Simulation summary

crystal, symmetry, system, theory, remark, result
wurtzite GaN, P63mc, "Mn on Ga's site next to Si on Ga's site, in its lowest form at each charge", DFT (r2SCAN), the pair may not be bound; its two charges lie on unlike sites or axes; not checked against measurements, (2+/+) defect level above the top of the valence band 0.39 eV; pressure coefficient of the energy separation from the VBM up to the (+2/+1) level 4 meV/GPa; linear pressure coefficient of E_CBM − ε(+2/+1) 32 meV/GPa
ordered Hf0.5Zr0.5O2, "Pc, No. 7", "Y–vacancy defect pair (Y(Hf)–Va(O)), ordered alloy, ground-state structure in each charge state", hybrid DFT (HSE06), its two charges lie on unlike sites or axes; not checked against measurements, (0/-) defect level above the top of the valence band 4.33 eV; pressure coefficient of the energy separation from the VBM up to the (0/-1) level 4 meV/GPa; linear pressure coefficient of E_CBM − ε(0/-1) 7 meV/GPa
α-quartz germanium dioxide, -, "Hf dopant on a Ge site (Hf(Ge)), N↑ − N↓ equivalent to 1 μB at q = +1 and 0 μB at q = 0", HISS, this method missed its lab check, (+/0) defect level above the top of the valence band 0.81 eV; (+/0) defect level below the bottom of the conduction band 6.10 eV
cubic Y2O3, Ia-3, "Fe on Y's site, on the Y site with 6 O neighbours at a mean 2.28 Å, net spin 4 μB at charge -1 and 3 μB at charge -2, in a metastable form at charge -1", DD-r2SCAN, -, (-/2-) defect level above the top of the valence band 6.05 eV; (-/2-) defect level below the bottom of the conduction band 0.77 eV
beta-gallium oxide, "C2/m, No. 12", "N–vacancy defect pair (N(O)–Va(Ga)), 4 O around the Ga site (mean 1.84 Å) and 3 Ga around the O site (mean 1.87 Å), M = 0 μ_B for charge -2, 1 μ_B for charge -3", DFT (r2SCAN), one charge is never the lowest (negative U); the pair isn't bound at some charges; this method missed its lab check, (2-/3-) defect level above the top of the valence band 1.90 eV; (2-/3-) defect level below the bottom of the conduction band 1.13 eV
4H-silicon carbide, -, "Mg–H defect pair (Mg(Si)–H(i)), at the k site of the Si sublattice, magnetization 2 μB (charge state +1) and 1 μB (charge state 0), metastable geometry in charge state +1", hybrid DFT (HSE06), -, (+/0) defect level above the top of the valence band 0.22 eV; (+/0) defect level below the bottom of the conduction band 2.92 eV
diamond cubic Si, Fd-3m, "Bi on Si's site next to Sb on Si's site, net spin 0 μB at charge +2 and 1 μB at charge +1", DFT (r2SCAN), the pair isn't bound at some charges; depends on the cell's size; this method missed its lab check, (2+/+) defect level above the top of the valence band 0.46 eV; (2+/+) defect level below the bottom of the conduction band 0.32 eV
monoclinic hafnium oxide, "P21/c, No. 14", "Al–W defect pair (Al(Hf)–W(Hf)), minimum-energy configuration at every charge state", hybrid DFT (HSE06), its two charges lie on unlike sites or axes; not checked against measurements, (0/-) defect level above the top of the valence band 3.86 eV; pressure coefficient of the energy separation from the VBM up to the (0/-1) level 14 meV/GPa; linear pressure coefficient of E_CBM − ε(0/-1) -14 meV/GPa
corundum (alumina), -, "Te dopant on an O site (Te(O)), N↑ − N↓ equivalent to 0 μB at q = 0 and 1 μB at q = -1", DFT (r2SCAN), one charge is never the lowest (negative U); one charge would lose its carrier to a band; this method missed its lab check, (0/-) defect level above the top of the valence band 7.15 eV; (0/-) defect level below the bottom of the conduction band 0.00 eV
aluminum nitride (AlN), -, "Cl dopant on a N site (Cl(N)), spin magnetic moments of 1 and 0 μB in charge states +1 and 0, respectively, metastable in charge state 0", hybrid DFT (HSE06), -, (+/0) defect level above the top of the valence band 5.17 eV; (+/0) defect level below the bottom of the conduction band 0.42 eV
bixbyite dysprosium oxide, -, interstitial Ti (Ti(i)), r2SCAN with HSE06 band edges, a lower state may be missing; less sure for a partly filled d or f shell; the host's gap may be too narrow, (2+/+) defect level above the top of the valence band 4.01 eV; (2+/+) defect level below the bottom of the conduction band 1.44 eV; (+/0) defect level above the top of the valence band 5.23 eV; (+/0) defect level below the bottom of the conduction band 0.22 eV
β-silicon nitride, -, "Mg–Ti defect pair (Mg(Si)–Ti(Si)), minimum-energy configuration at every charge state", DFT (r2SCAN), its two charges lie on unlike sites or axes; not checked against measurements, (0/-) defect level above the top of the valence band 0.19 eV; pressure coefficient of the energy separation from the VBM up to the (0/-1) level 19 meV/GPa; linear pressure coefficient of E_CBM − ε(0/-1) -5 meV/GPa
interstitial hydrogen within the layer of free-standing single-layer 1T-ZrSe2, -, -, rev-vdW-DF2, the same atoms are lower as another defect; such values missed their lab check, (+/-) defect level above the top of the valence band 0.02 eV; (+/-) defect level below the bottom of the conduction band 0.44 eV; CTL (+1/-1) w.r.t. vacuum -5.75 eV
Aurivillius-phase strontium bismuth tantalate, "Cmc21, No. 36", interstitial Mn (Mn(i)), r2SCAN with HSE06 band edges, a lower state may be missing; less sure for a partly filled d or f shell; the carriers may be the host's own; a charge may not be stable; the host's gap is unsure, (6+/5+) defect level above the top of the valence band 0.71 eV; (6+/5+) defect level below the bottom of the conduction band 3.05 eV
ordered GeSe0.75S0.25, "P-1, No. 2", "Re dopant on a Ge site (Re(Ge)), ordered alloy, 2i site coordinated by 1 S and 2 Se, mean distance 2.53 Å", hybrid DFT (HSE06), "spin-orbit coupling matters here, and is left out; less sure for a partly filled d or f shell", (+/0) defect level above the top of the valence band 0.26 eV; (+/0) defect level below the bottom of the conduction band 1.20 eV; (0/-) defect level above the top of the valence band 0.65 eV; (0/-) defect level below the bottom of the conduction band 0.82 eV
cubic zinc sulfide, -, "Pb dopant on a Zn site (Pb(Zn)), N↑ − N↓ equivalent to 1 μB at q = +1 and 0 μB at q = 0", HISS, this method missed its lab check, (+/0) defect level above the top of the valence band 1.40 eV; (+/0) defect level below the bottom of the conduction band 2.52 eV